1. orthorhombic La2RuCuZn4 [Amm2]: r2SCAN meta-GGA intrinsic resistivity at 300 K 72 uOhm cm
2. hexagonal Ti4GeC2P [P-6m2]: DFT (PBEsol) intrinsic resistivity at 300 K 18 uOhm cm
3. rhombohedral CaYS2 [R-3m]: DFT (PBEsol) intrinsic resistivity at 300 K 20 uOhm cm
4. cubic Y3GaO [Pm-3m]: DFT (PBEsol) intrinsic resistivity at 300 K 24 uOhm cm
5. tetragonal Y3Mg2In [P4/mmm]: r2SCAN meta-GGA intrinsic resistivity at 300 K 41 uOhm cm
6. tetragonal Zn3Ir [I4/mmm], on the lattice of Zn3Al: DFT (PBEsol) intrinsic resistivity at 300 K 23 uOhm cm
7. hexagonal Pd2CuZn6 [P-62m]: r2SCAN meta-GGA intrinsic resistivity at 300 K 8 uOhm cm
8. orthorhombic Ca2GaSi [Amm2]: DFT (PBEsol) intrinsic resistivity at 300 K 38 uOhm cm
9. NbHfB2 [Amm2]: r2SCAN meta-GGA intrinsic resistivity at 300 K 14 uOhm cm
10. orthorhombic YCu4Ga [Cmmm]: DFT (PBEsol) intrinsic resistivity at 300 K 11 uOhm cm
11. hexagonal YCd2 [P6/mmm]: DFT (PBEsol) intrinsic resistivity at 300 K 26 uOhm cm
12. hexagonal TiZrSnC [P-6m2]: DFT (PBEsol) intrinsic resistivity at 300 K 18 uOhm cm
13. tetragonal TiNbZn2 [P4/mmm]: DFT (PBEsol) intrinsic resistivity at 300 K 18 uOhm cm
14. orthorhombic Ta2VB4 [Immm]: DFT (PBEsol) intrinsic resistivity at 300 K 13 uOhm cm
15. monoclinic Ti4Mo [C2/m]: DFT (PBEsol) (remark: doubtful) intrinsic resistivity at 300 K 74 uOhm cm; vs lab value: Ti0.8Mo0.2 (alloy, Im-3m): resistivity = 118 μΩ cm (298 K)
16. orthorhombic Hf3NbN4 [Pmm2]: r2SCAN meta-GGA (remark: doubtful) intrinsic resistivity at 300 K 126 uOhm cm
17. monoclinic LaGaAl [C2/m]: DFT (PBEsol) intrinsic resistivity at 300 K 65 uOhm cm
18. monoclinic Au4Al [C2/m], on the lattice of Zn4Al: DFT (PBEsol) intrinsic resistivity at 300 K 6 uOhm cm; vs lab value: unstrained Au4Al (cubic, P4132): resistivity = 37.5 μΩ cm
19. tetragonal LaCoSi3 [I4mm]: r2SCAN meta-GGA intrinsic resistivity at 300 K 28 uOhm cm
20. orthorhombic SrCaAuAl [Amm2]: DFT (PBEsol) intrinsic resistivity at 300 K 34 uOhm cm
21. tetragonal VPt [P4/mmm]: r2SCAN meta-GGA intrinsic resistivity at 300 K 13 uOhm cm
22. tetragonal LaTiPt2Ga [I-4m2]: DFT (PBEsol) intrinsic resistivity at 300 K 64 uOhm cm
23. hexagonal Ti4C2AsSe [P-6m2]: r2SCAN meta-GGA intrinsic resistivity at 300 K 32 uOhm cm
24. orthorhombic Au2Zn [Cmc21]: DFT (PBEsol) intrinsic resistivity at 300 K 9 uOhm cm
25. orthorhombic TaZrWSi6 [Fmm2]: r2SCAN meta-GGA intrinsic resistivity at 300 K 24 uOhm cm
26. Ni2GaGe [P63/mmc]: r2SCAN meta-GGA intrinsic resistivity at 300 K 14 uOhm cm
27. BaNi2P4 [Immm]: r2SCAN meta-GGA intrinsic resistivity at 300 K 22 uOhm cm
28. tetragonal ScIn2Al [P4/mmm], on the lattice of YIn2Al: r2SCAN meta-GGA intrinsic resistivity at 300 K 19 uOhm cm
29. cubic Sc2ZnGa [Fm-3m]: r2SCAN meta-GGA intrinsic resistivity at 300 K 23 uOhm cm
30. rhombohedral HfAs [R3m]: DFT (PBEsol) (remark: doubtful) intrinsic resistivity at 300 K 45 uOhm cm
31. tetragonal CaAgGa3 [I-4m2], on the lattice of CaMgGa3: r2SCAN meta-GGA intrinsic resistivity at 300 K 17 uOhm cm
32. tetragonal YPd5Sn [P4/mmm]: r2SCAN meta-GGA intrinsic resistivity at 300 K 7 uOhm cm